Task: estimate the B2GP-PLYP-D3(BJ)//ωB97X-D3(BJ) result for the gas-phase dissociative ionization e⁻ + Ge(OH)(acac) → Ge(OH)⁺ + acac + 2 e⁻ (acac: acetylacetonato) (remark: not checked against measurements).
Answer: thermodynamic threshold (T = 0 K) 11.02 eV